Task: estimate the r2SCAN result for Mg substituting for Ti at the (113) twin boundary in C54 TiSi2 (one solute atom per 0.72 nm², with a the shortest axis and c the longest) (remark: not checked against measurements).
Answer: energy of the solute at its most stable segregation site minus that on a substitutional site in bulk TiSi2 -1.37 eV

Task: estimate the r2SCAN result for Ta substituting for Ti at the coincidence interface of C54 TiSi2(001) with Si-terminated 3C-SiC(111) (substituting on the most compressed Ti site, one solute atom per 0.59 nm², matched at 3:7 surface cells, rotated by 10.7°, SiC strained by 1.6% and 1%, with a the shortest axis and c the longest) (remark: not checked against measurements; an idealized interface, with no sites tried inside the SiC).
Answer: energy of the segregated solute minus that of the solute on a substitutional site in bulk TiSi2 0.24 eV

Q: What does r2SCAN+rVV10 give for the Ti→Co substitution at the coincident-site-lattice interface of C54 TiSi2(001) and two-layer graphene (substituting on the most open Ti site, one solute atom per 0.59 nm², matched at 1:4 surface cells, rotated by 0.1°, graphene strained by -2.8% and -3.4%, with a the shortest axis and c the longest) (remark: not checked against measurements; an idealized interface, with no sites tried inside the graphene)?
A: The energy of the segregated solute minus that of the solute on a substitutional site in bulk TiSi2 is -1.19 eV.